Task: estimate the Boltzmann equation in r2SCAN+U result for CrF6Fe in R-3 (temperature: 300) (remark: without scattering by spins).
Answer: κl,avg at T = 300 K from r²SCAN+U 10.5 W/(m·K), r2SCAN+U BTE phonon thermal conductivity κph in the direction of poorest heat conduction at 300 K 8.85 W/(m·K) and ratio of maximum to minimum directional lattice thermal conductivity at 300 K from the Boltzmann transport equation with r2SCAN+U 1.56

Task: estimate the Boltzmann equation in r2SCAN+U result for Mo3O6W in R3 (temperature: 300) (remark: without scattering by spins).
Answer: κl,avg at T = 300 K from r²SCAN+U 18.7 W/(m·K), r2SCAN+U BTE phonon thermal conductivity κph in the direction of poorest heat conduction at 300 K 14.52 W/(m·K) and ratio of maximum to minimum directional lattice thermal conductivity at 300 K from the Boltzmann transport equation with r2SCAN+U 1.87

Task: estimate the Boltzmann equation in r2SCAN+U result for Sr4Mn3O10 in Cmce (temperature: 300) (remark: without scattering by spins).
Answer: κl,avg at T = 300 K from r²SCAN+U 1.90 W/(m·K), r2SCAN+U BTE phonon thermal conductivity κph in the direction of poorest heat conduction at 300 K 1.27 W/(m·K) and ratio of maximum to minimum directional lattice thermal conductivity at 300 K from the Boltzmann transport equation with r2SCAN+U 1.93

Q: What does Boltzmann equation in r2SCAN+U give for MgNiPt2O6 in R3 (temperature: 300) (remark: without scattering by spins)?
A: The κl,avg at T = 300 K from r²SCAN+U is 37.8 W/(m·K), the r2SCAN+U BTE phonon thermal conductivity κph in the direction of poorest heat conduction at 300 K is 36.19 W/(m·K) and the ratio of maximum to minimum directional lattice thermal conductivity at 300 K from the Boltzmann transport equation with r2SCAN+U is 1.13.

Task: estimate the Boltzmann equation in r2SCAN+U result for 2H-YCuO2 in P63/mmc (temperature: 300).
Answer: κl,avg at T = 300 K from r²SCAN+U 23.8 W/(m·K), r2SCAN+U BTE phonon thermal conductivity κph in the direction of poorest heat conduction at 300 K 20.95 W/(m·K), ratio of maximum to minimum directional lattice thermal conductivity at 300 K from the Boltzmann transport equation with r2SCAN+U 1.42, mean fractional linewidth ⟨Γ/ω⟩ at T = 300 K from the r2SCAN+U phonon Boltzmann equation 1.55 % and proportion of κ_lat due to intermode phonon tunnelling at 300 K (Boltzmann transport, r²SCAN+U) 0.62 %

Q: What does Boltzmann equation in r2SCAN+U give for CoCu3O6Rh2 in C2/m (temperature: 300)?
A: The κl,avg at T = 300 K from r²SCAN+U is 46.2 W/(m·K), the r2SCAN+U BTE phonon thermal conductivity κph in the direction of poorest heat conduction at 300 K is 40.25 W/(m·K), the ratio of maximum to minimum directional lattice thermal conductivity at 300 K from the Boltzmann transport equation with r2SCAN+U is 1.37, the mean fractional linewidth ⟨Γ/ω⟩ at T = 300 K from the r2SCAN+U phonon Boltzmann equation is 0.71 % and the proportion of κ_lat due to intermode phonon tunnelling at 300 K (Boltzmann transport, r²SCAN+U) is 0.47 %.

Q: What does Boltzmann equation in r2SCAN+U give for AlMoO3 in R3m (temperature: 300) (remark: without scattering by spins)?
A: The κl,avg at T = 300 K from r²SCAN+U is 48.4 W/(m·K), the r2SCAN+U BTE phonon thermal conductivity κph in the direction of poorest heat conduction at 300 K is 45.04 W/(m·K) and the ratio of maximum to minimum directional lattice thermal conductivity at 300 K from the Boltzmann transport equation with r2SCAN+U is 1.11.

Q: What does Boltzmann equation in r2SCAN+U give for 2H-CuAlO2 in P63/mmc (temperature: 300)?
A: The κl,avg at T = 300 K from r²SCAN+U is 62.3 W/(m·K), the r2SCAN+U BTE phonon thermal conductivity κph in the direction of poorest heat conduction at 300 K is 54.90 W/(m·K), the ratio of maximum to minimum directional lattice thermal conductivity at 300 K from the Boltzmann transport equation with r2SCAN+U is 1.41, the mean fractional linewidth ⟨Γ/ω⟩ at T = 300 K from the r2SCAN+U phonon Boltzmann equation is 1.43 % and the proportion of κ_lat due to intermode phonon tunnelling at 300 K (Boltzmann transport, r²SCAN+U) is 0.42 %.
When CuAlO2 (delafossite, R-3m) is measured, the thermal conductivity is 3.5 W/(m K) (298 K).

Task: estimate the Boltzmann equation in r2SCAN+U result for CaCuO6Pt2 in Cmmm (temperature: 300) (remark: without scattering by spins).
Answer: κl,avg at T = 300 K from r²SCAN+U 39.9 W/(m·K), r2SCAN+U BTE phonon thermal conductivity κph in the direction of poorest heat conduction at 300 K 26.47 W/(m·K) and ratio of maximum to minimum directional lattice thermal conductivity at 300 K from the Boltzmann transport equation with r2SCAN+U 2.26

Q: What does Boltzmann equation in r2SCAN+U give for Mg4NiO5 in I4/mmm (temperature: 300) (remark: without scattering by spins)?
A: The κl,avg at T = 300 K from r²SCAN+U is 31.0 W/(m·K), the r2SCAN+U BTE phonon thermal conductivity κph in the direction of poorest heat conduction at 300 K is 23.79 W/(m·K) and the ratio of maximum to minimum directional lattice thermal conductivity at 300 K from the Boltzmann transport equation with r2SCAN+U is 1.45.

Task: estimate the Boltzmann equation in r2SCAN+U result for Nd3Ni2O14Sb3 in C2 (temperature: 300) (remark: without scattering by spins).
Answer: κl,avg at T = 300 K from r²SCAN+U 5.00 W/(m·K), r2SCAN+U BTE phonon thermal conductivity κph in the direction of poorest heat conduction at 300 K 4.46 W/(m·K) and ratio of maximum to minimum directional lattice thermal conductivity at 300 K from the Boltzmann transport equation with r2SCAN+U 1.24

Q: What does Boltzmann equation in r2SCAN+U give for NiO2Pd in Pmmm (temperature: 300) (remark: without scattering by electrons)?
A: The κl,avg at T = 300 K from r²SCAN+U is 96.1 W/(m·K), the r2SCAN+U BTE phonon thermal conductivity κph in the direction of poorest heat conduction at 300 K is 85.46 W/(m·K) and the ratio of maximum to minimum directional lattice thermal conductivity at 300 K from the Boltzmann transport equation with r2SCAN+U is 1.33.

Task: estimate the Boltzmann equation in r2SCAN+U result for Mg3Ni4O8 in R-3m (temperature: 300) (remark: without scattering by spins).
Answer: κl,avg at T = 300 K from r²SCAN+U 14.5 W/(m·K), r2SCAN+U BTE phonon thermal conductivity κph in the direction of poorest heat conduction at 300 K 14.11 W/(m·K) and ratio of maximum to minimum directional lattice thermal conductivity at 300 K from the Boltzmann transport equation with r2SCAN+U 1.04

Task: estimate the Boltzmann equation in r2SCAN+U result for Y2AlMoO6 in P21/c (temperature: 300) (remark: without scattering by spins).
Answer: κl,avg at T = 300 K from r²SCAN+U 6.00 W/(m·K), r2SCAN+U BTE phonon thermal conductivity κph in the direction of poorest heat conduction at 300 K 5.79 W/(m·K) and ratio of maximum to minimum directional lattice thermal conductivity at 300 K from the Boltzmann transport equation with r2SCAN+U 1.10

Q: What does Boltzmann equation in r2SCAN+U give for MgCr2O4 in Fd-3m (temperature: 300) (remark: without scattering by spins)?
A: The κl,avg at T = 300 K from r²SCAN+U is 58.2 W/(m·K), the r2SCAN+U BTE phonon thermal conductivity κph in the direction of poorest heat conduction at 300 K is 58.20 W/(m·K) and the ratio of maximum to minimum directional lattice thermal conductivity at 300 K from the Boltzmann transport equation with r2SCAN+U is 1.00.

Task: estimate the Boltzmann equation in r2SCAN+U result for Mg4O5V in P-3m1 (temperature: 300) (remark: without scattering by spins).
Answer: κl,avg at T = 300 K from r²SCAN+U 26.6 W/(m·K)

Task: estimate the Boltzmann equation in r2SCAN+U result for Mn4O15Sr7 in I4/mmm (remark: without scattering by spins).
Answer: κl,avg at T = 300 K from r²SCAN+U 8.29 W/(m·K)

Q: What does Boltzmann equation in r2SCAN+U give for Cu3Li3Mg15Ni16O38Ta in R3 (temperature: 300) (remark: without scattering by spins)?
A: The κl,avg at T = 300 K from r²SCAN+U is 5.88 W/(m·K), the r2SCAN+U BTE phonon thermal conductivity κph in the direction of poorest heat conduction at 300 K is 5.62 W/(m·K) and the ratio of maximum to minimum directional lattice thermal conductivity at 300 K from the Boltzmann transport equation with r2SCAN+U is 1.14.

Task: estimate the Boltzmann equation in r2SCAN+U result for AuCs2CuO2 in P4_2/mnm (temperature: 300).
Answer: κl,avg at T = 300 K from r²SCAN+U 1.08 W/(m·K), r2SCAN+U BTE phonon thermal conductivity κph in the direction of poorest heat conduction at 300 K 1.03 W/(m·K), ratio of maximum to minimum directional lattice thermal conductivity at 300 K from the Boltzmann transport equation with r2SCAN+U 1.16, mean fractional linewidth ⟨Γ/ω⟩ at T = 300 K from the r2SCAN+U phonon Boltzmann equation 3.90 % and proportion of κ_lat due to intermode phonon tunnelling at 300 K (Boltzmann transport, r²SCAN+U) 15.00 %

Q: What does Boltzmann equation in r2SCAN+U give for Mn3NF3 in Pm-3m (temperature: 300) (remark: without scattering by spins)?
A: The κl,avg at T = 300 K from r²SCAN+U is 6.10 W/(m·K), the r2SCAN+U BTE phonon thermal conductivity κph in the direction of poorest heat conduction at 300 K is 6.10 W/(m·K) and the ratio of maximum to minimum directional lattice thermal conductivity at 300 K from the Boltzmann transport equation with r2SCAN+U is 1.00.

Task: estimate the Boltzmann equation in r2SCAN+U result for BO4W in I4_1/amd (temperature: 300) (remark: without scattering by spins).
Answer: κl,avg at T = 300 K from r²SCAN+U 45.3 W/(m·K), r2SCAN+U BTE phonon thermal conductivity κph in the direction of poorest heat conduction at 300 K 39.25 W/(m·K) and ratio of maximum to minimum directional lattice thermal conductivity at 300 K from the Boltzmann transport equation with r2SCAN+U 1.46

Task: estimate the Boltzmann equation in r2SCAN+U result for CsCuO2 in Cmcm (temperature: 300).
Answer: κl,avg at T = 300 K from r²SCAN+U 4.66 W/(m·K), r2SCAN+U BTE phonon thermal conductivity κph in the direction of poorest heat conduction at 300 K 1.11 W/(m·K), ratio of maximum to minimum directional lattice thermal conductivity at 300 K from the Boltzmann transport equation with r2SCAN+U 10.50, mean fractional linewidth ⟨Γ/ω⟩ at T = 300 K from the r2SCAN+U phonon Boltzmann equation 3.95 % and proportion of κ_lat due to intermode phonon tunnelling at 300 K (Boltzmann transport, r²SCAN+U) 6.16 %

Q: What does Boltzmann equation in r2SCAN+U give for NiO3Pt in R-3 (temperature: 300) (remark: without scattering by spins)?
A: The κl,avg at T = 300 K from r²SCAN+U is 26.2 W/(m·K), the r2SCAN+U BTE phonon thermal conductivity κph in the direction of poorest heat conduction at 300 K is 18.83 W/(m·K) and the ratio of maximum to minimum directional lattice thermal conductivity at 300 K from the Boltzmann transport equation with r2SCAN+U is 1.59.

Task: estimate the Boltzmann equation in r2SCAN+U result for MnNi4O5 in R-3m (temperature: 300) (remark: without scattering by spins).
Answer: κl,avg at T = 300 K from r²SCAN+U 22.3 W/(m·K), r2SCAN+U BTE phonon thermal conductivity κph in the direction of poorest heat conduction at 300 K 22.19 W/(m·K) and ratio of maximum to minimum directional lattice thermal conductivity at 300 K from the Boltzmann transport equation with r2SCAN+U 1.01